Simulation summary

At the r2SCAN with HSE06 band edges level, H vacancy in SrMgNiH4 in P213 (site 4a at 0.93 0.93 0.93) (remark: further charges may be stable) shows a transition level ε(+/0) measured from the VBM of 1.25 eV, a transition level ε(+/0) measured down from the CBM of 1.55 eV, a transition level ε(0/−) measured from the VBM of 2.06 eV and a transition level ε(0/−) measured down from the CBM of 0.74 eV.
At the r²SCAN level, the (10-10) surface of BaLaPt2Zn2 in P-3m1 (ending in PtZn over BaLa) shows an out-of-plane displacement of outer platinum atoms (positive away from the slab centre) of -0.27 Å and an out-of-plane displacement of outer zinc atoms (positive away from the slab centre) of 0.05 Å.
At the r²SCAN level, a self-trapped hole in RbHSO4 in Pc shows an energy gain of the trapped state over the delocalized state of 1.24 eV, a level energy relative to the VBM (E − E_VBM) of 3.13 eV and an energy cost of the lattice distortion of 1.89 eV.
According to r²SCAN, orthorhombic iron(II) disulfide (101) (top layer S, then Fe) has an E_surf of 0.99 J/m².
At the HSE06 level, N on O's site in cubic La2O3 in Ia-3 shows an emission FWHM at 300 K for electron capture in charge state 0 of 0.58 eV.
At the r2SCAN+rVV10 level, the (11-21) surface of Zn3In2S6 in P3m1 (ending in ZnS over S, In and S) shows an average surface energy of 0.64 J/m² and a mean direction-averaged surface stress (tensile positive) of 0.3 N/m.
According to r2SCAN+rVV10, the (101) surface of CuAlSe2 in P42/m (ending in Se over AlSe) has an out-of-plane displacement of outer selenium atoms (positive away from the slab centre) of 0.18 Å.
At the r2SCAN with HSE06 band edges level, a Co dopant on an In site in AlIn₃O₆ in R3̄ (remark: further charges may be stable) shows a zero-phonon line energy E_ZPL for capture of a hole by the defect with charge -1 of 2.42 eV, an E_rel (h⁺ capture at q = -1) of 0.81 eV, an average phonon energy for hole capture in charge state -1 of 59 meV, a HR factor S, lower limit (h⁺ capture, charge state -1) of 13.7, a classical barrier for nonradiative hole capture in charge state -1 of 0.80 eV and a photoluminescence peak energy for radiative recombination of a valence-band hole with the defect in charge state -1 of 1.61 eV.
According to r²SCAN, a W dopant on a Hf site complexed with H at an interstitial site in monoclinic hafnia in P2₁/c (remark: some electrons of W_Hf–H_i(-2) may be the host's own) has a pairing energy for (W_Hf–Hᵢ)²⁻ from W_Hf⁻ + Hᵢ⁻ (positive = bound) of 0.12 eV.
At the r2SCAN with HSE06 band edges level, In on Zr's site in HfZrO4 in Cmmm (in the growth that favours it most) (remark: further charges may be stable) shows a formation energy E_f of the defect with charge +1 for a Fermi level at the top of the valence band of 2.20 eV, a formation energy E_f of the defect with charge 0 for a Fermi level at the top of the valence band of 1.85 eV and a formation energy E_f of the defect with charge -1 for a Fermi level at the top of the valence band of 2.48 eV.
According to r2SCAN+rVV10 with HSE06 band edges, a Nb-on-Cu antisite in sulvanite-type Cu₃NbTe₄ has a zero-phonon transition energy for electron capture by the q = +1 defect of 0.90 eV, a Franck–Condon shift for electron capture at charge +1 of 0.03 eV, an E_em (radiative e⁻ capture, initial charge +1) of 0.87 eV and an emission FWHM at 300 K for electron capture in charge state +1 of 0.09 eV.
At the HSE06 level, the (001) surface of ScNbCo2Bi2 in Pmn21 (ending in half a plane of Co over ScBi, from the bulk band edges) shows an E_vac − E_CBM of 2.98 eV.
According to r²SCAN, the (100) surface plane of AlSbO₄ (aluminum antimonate) in I4₁md (top layer O, then AlSbO₂) has an out-of-plane displacement of outer oxygen atoms (positive away from the slab centre) of 0.04 Å.
According to r2SCAN+rVV10 with HSE06 band edges, S vacancy in Rb2GeS3 in C2/m (site 4i at 0.39 0 0.59) (remark: further charges may be stable) has a zero-phonon transition energy for electron capture by the q = +1 defect of 2.41 eV, a Franck–Condon shift for electron capture at charge +1 of 1.02 eV, a mean phonon energy E_ph for capture of an electron by the +1 charge state of 33 meV, a lower-bound Huang-Rhys factor for capture of an electron by the defect with charge +1 of 31.2, a classical electron capture barrier for charge state +1 of 0.48 eV and an E_em (radiative e⁻ capture, initial charge +1) of 1.40 eV.
At the HSE06 level, LiClO₄·3H₂O (101̄0) in P6₃mc (top layer 2 O, then ClOH₂, from the bulk band edges) shows an E_vac − E_CBM of 1.39 eV.
At the HSE06 level, triclinic nickel metavanadate (010) (top layer 3 O, then V, from the bulk band edges) shows an E_vac − E_CBM of 5.35 eV.
According to r²SCAN, Al₅Fe₆Nb (100) in Immm (top layer Al5Fe6Nb, then Al5Fe6Nb) has an out-of-plane displacement of outer niobium atoms (positive away from the slab centre) of 0.04 Å.
At the HSE06 level, the (210) surface plane of anglesite (lead(II) sulfate) in Pnma (top layer O, then O and PbSO₂, from the bulk band edges) shows an ionization potential (IP) of 8.46 eV.
At the r²SCAN level, a neutral La vacancy in LaIrO5 in P-1 (La-rich) shows a defect formation energy of 10.85 eV.
According to r²SCAN, a random substitutional alloy of LaIn₀.₈₇₅Y₀.₁₂₅O₃ in Pnma has an energy of mixing of 2.1 meV atom⁻¹, an alloy interaction parameter of 0.097 eV per shared site, a density of 6.97 g cm⁻³ and a relative volume of mixing ΔV_mix/V_Vegard of 0.0 %.
According to HSE06, a Bi substitutional complexed with a P substitutional in diamond-cubic germanium has a pairing energy for (Bi_Ge–P_Ge)²⁺ from Bi_Ge⁺ + P_Ge⁺ (positive = bound) of -0.35 eV and a pairing energy for (Bi_Ge–P_Ge)⁰ from Bi_Ge⁺ + P_Ge⁺ + 2 e⁻ (positive = bound) of 0.60 eV.
At the r²SCAN level, CaGe (110) in Cmcm (top layer Ca, then Ge) shows an out-of-plane displacement of outer calcium atoms (positive away from the slab centre) of -0.18 Å.
According to r2SCAN+rVV10 with HSE06 band edges, a Mg dopant on a Ga site in Cu₂GaInSe₂Te₂ in C2 (growth conditions most conducive to defect formation) has a formation energy E_f of the defect with charge 0 for a Fermi level at the top of the valence band of 0.78 eV and a formation energy E_f of the defect with charge -1 for a Fermi level at the top of the valence band of 0.81 eV.
According to HSE06, N on O's site next to interstitial H in cubic Y2O3 in Ia-3 (remark: the host may rearrange around N_O–H_i(+5); N_O–H_i(+5) may not be converged) has a transition level ε(5+/4+) measured from the VBM of 0.90 eV and a transition level ε(5+/4+) measured down from the CBM of 4.76 eV.
At the r²SCAN level, BiFMoO₄ (111̄) in C2/m (top layer O, then Mo, O and 2 O, from the bulk band edges) shows an E_vac − E_CBM of 4.82 eV.
According to r2SCAN+rVV10, rock-salt BaTe in Fm-3m has a heat of formation of -2.11 eV per atom. When it is measured, the formation enthalpy is -269.6 kJ/mol.
According to r2SCAN+U, a neutral La vacancy in CrLaO₆Te in P3̄1c (at the La-rich extreme) has a change in net magnetic moment of 1 μB.
At the r²SCAN level, BCo₆Zr₂ (110) in Fm3̄m (top layer 2 Co, then Zr₂Co₂B) shows a scalar surface stress ½ Tr f (positive if tensile) of 2.7 N/m.
At the r2SCAN with HSE06 band edges level, a Ti dopant on a Ta site in KNaNdO₅Ta in P4/nmm shows a zero-phonon transition energy for electron capture by the q = 0 defect of 3.87 eV, a Franck–Condon shift for electron capture at charge 0 of 1.47 eV, a mean phonon energy E_ph for capture of an electron by the 0 charge state of 50 meV, a lower-bound Huang-Rhys factor for capture of an electron by the defect with charge 0 of 29.5, a classical electron capture barrier for charge state 0 of 0.98 eV and an E_em (radiative e⁻ capture, initial charge 0) of 2.40 eV.
At the r²SCAN level, a random substitutional alloy of BaSrSiO₄ in Pnma (remark: The cell didn't keep the structure that is given, since the atoms of one kind of site moved 0.28 Å together, so its values are those of a distorted form) shows an energy of mixing of 12.6 meV atom⁻¹, an alloy interaction parameter of 0.176 eV per shared site, a density of 5.00 g cm⁻³ and a relative volume of mixing ΔV_mix/V_Vegard of 0.9 %.
According to HSE06, an O vacancy in Lu₃Ga₅O₁₂ (lutetium gallium garnet) in Ia3̄d (remark: further charges may be stable) has a transition level ε(2+/+) measured from the VBM of 2.85 eV, a transition level ε(2+/+) measured down from the CBM of 2.36 eV, a transition level ε(+/0) measured from the VBM of 2.96 eV and a transition level ε(+/0) measured down from the CBM of 2.24 eV.
According to RPA+ on r2SCAN's orbitals, Li diffusing interstitially in ZnSe (zinc selenide) (zinc-blende, singly positive) (remark: this method missed its lab check) has an activation energy for 3D migration of 0.50 eV.